Calculated properties

According to GGA-PBEsol, cubic GaAuScY (#215) (under 1.5 GPa pressure) has a unit-cell parameter a of 6.859 angstrom, a density ρ of 8.244 g/cm3, a mean nearest-neighbour (NN) spacing of 2.934 angstrom, a shortest Y–neighbor distance in the first coordination shell of 2.924 angstrom, a longest Y–neighbour distance in the first coordination sphere of 3.017 angstrom and a volume change of -1.568 %.